Simulation summary

formula, system, method, remark, result
B20 CoSi(001) / 7 atomic planes of N-terminated rock-salt TaN(111) / B20 CoSi(001) junction, "written from the bottom layer up, lattice-matched with 5:12:5 surface cells, strains up to 2.7%, close-packed rows misoriented by 7° at the lower interface and 7° at the upper", RPBE, the same calculation in r2SCAN missed its lab check; an idealized interface; a layer is distorted or partly rebuilt; a small or negative work is unsure; a lower structure may exist, work of adhesion (between the lower CoSi and the TaN) 0.08 J/m²; work of adhesion (between the TaN and the upper CoSi) 0.99 J/m²
Mo-terminated A15 Mo3Si(001) / 7 atomic planes of N-terminated rock-salt TiN(111) / Mo-terminated A15 Mo3Si(001) junction, "listed bottom to top, 3:10:3 surface-cell match, strain ≤ 3.9%, close-packed rows parallel", DFT (r2SCAN), this method missed its lab check; an idealized interface; a lower structure may exist, work of adhesion (between the TiN and the upper Mo3Si) 3.71 J/m²
coincidence interface of Si-terminated NiSi2(111) with Si-terminated 3C-SiC(111), "domain-matched at 9:13 surface unit cells, 13.9° twist, SiC carrying strains of 2.9% and 2.9%", DFT (PBEsol), the same calculation in r2SCAN missed its lab check; an idealized interface; its electronic or magnetic state is unsure, work of adhesion 2.91 J/m²; work of separation (each face keeping its interfacial atoms) 2.91 J/m²
bcc W(110) / 1 atomic plane of rock-salt TiN(001) / bcc W(110) junction, "written from the bottom layer up, lattice-matched with 15:12:15 surface cells, strains up to 2.2%, close-packed rows misoriented by 8° at the lower interface and 8° at the upper", DFT (PBEsol), the same calculation in r2SCAN missed its lab check; an idealized interface; a layer is distorted or partly rebuilt; a lower structure may exist, work of adhesion (between the TiN and the upper W) 4.56 J/m²
bcc Mo(110)/hcp Ru(0001) (7 ML)/bcc Mo(110) junction, "written from the bottom layer up, lattice-matched with 14:15:14 surface cells, strains up to 1.8%, close-packed rows misoriented by 11° at the lower interface and 11° at the upper", RPBE, the same calculation in r2SCAN missed its lab check; an idealized interface, work of adhesion (between the Ru and the upper Mo) 4.23 J/m²
fcc Cu(001) / Si-terminated fluorite CoSi2(001) junction, "bottom-up, matched 9:4 in-plane cells, ≤ 0.5% lattice strain, aligned close-packed directions", RPBE, the same calculation in r2SCAN missed its lab check; an idealized interface; a lower structure may exist, work of adhesion (between the lower Cu and the upper CoSi2) 1.73 J/m²
bcc Mo(110) / bcc W(110) junction, "bottom-to-top order, ≤0.3% strain, close-packed directions aligned", RPBE, the same calculation in r2SCAN missed its lab check; an idealized interface, work of adhesion (between the lower Mo and the upper W) 5.77 J/m²
coincidence interface of Ir(111) with two sheets of graphene, "supercell with 13:16 surface unit cells, rotation angle 13.9°, in-plane strains in graphene of -0.5% and -0.5%", rev-vdW-DF2, the same calculation in r2SCAN missed its lab check; an idealized interface, work of adhesion 0.42 J/m²
bcc Mo(110) / fluorite AuAl2(110) junction, "bottom-up, matched 4:1 in-plane cells, ≤ 2.4% lattice strain, aligned close-packed directions", RPBE, the same calculation in r2SCAN missed its lab check; an idealized interface, work of adhesion (between the lower Mo and the upper AuAl2) 3.01 J/m²
the fcc Cu(111) / Y-terminated C15 Al2Y(111) junction, "listed from the bottom up, matched at 19:4 surface cells, strained by up to 0.4%, each crystal's close-packed rows turned from the last one's by 23°", DFT (r2SCAN), this method missed its lab check; an idealized interface, work of adhesion (between the lower Cu and the upper Al2Y) 2.55 J/m²
CsCl-type IrAl(110) / C11b WSi2(110) junction, "bottom-up sequence, lattice matching 11:8 (surface cells), largest strain 1.9%, in-plane rotation of close-packed rows 13° per successive crystal", DFT (PBEsol), the same calculation in r2SCAN missed its lab check; an idealized interface, work of adhesion (between the lower IrAl and the upper WSi2) 3.28 J/m²
coherent interface of Al(111) with Ti-terminated TiN(111), "domain-matched at 1:1 surface unit cells, 0° twist, TiN carrying strains of -5.6% and -5.6%", r2SCAN+rVV10, "the same calculation in r2SCAN missed its lab check; an idealized interface; the partner is strained, as a thick film wouldn't be", work of adhesion 4.59 J/m²
the coincidence interface of Al3Sc(111) with Ti(0001), "matched at 1:4 surface cells, rotated by 0°, Ti strained by -1.6% and -1.6%", DFT (PBEsol), the same calculation in r2SCAN missed its lab check; an idealized interface; its electronic or magnetic state is unsure, work of adhesion 3.60 J/m²
CsCl-type RhAl(110) / one sheet of graphene / CsCl-type RhAl(110) junction, "stack given bottom to top, 5:12:5 coincidence cells, strain up to 0.6%, sequential in-plane rotations 5° then 5° of the close-packed rows relative to the layer below, sheet referenced to its zigzag rows", r2SCAN+rVV10, the same calculation in r2SCAN missed its lab check; an idealized interface, work of adhesion (between the graphene and the upper RhAl) 0.45 J/m²
"CsCl-type RuAl(110) / NaCl-type TiN(111) (7 atomic planes, Ti-terminated) / CsCl-type RuAl(110) junction", "written from the bottom layer up, lattice-matched with 6:10:6 surface cells, strains up to 1.6%, close-packed rows misoriented by 19° at the lower interface and 19° at the upper", DFT (PBEsol), the same calculation in r2SCAN missed its lab check; an idealized interface, work of adhesion (between the TiN and the upper RuAl) 4.82 J/m²
junction between (0001)-oriented hcp Ru and (111)-oriented fcc Ir, "the lowest in energy of 3 small samples, listed from the bottom up, strained by up to 0.3%, close-packed rows parallel, with about 25% of the atoms exchanged at random between the two interfacial planes", DFT (r2SCAN), "this method missed its lab check; the mixing is imposed, and needn't be stable", "work of adhesion (between the lower Ru and the upper Ir, including the energy of unmixing) 5.61 J/m²"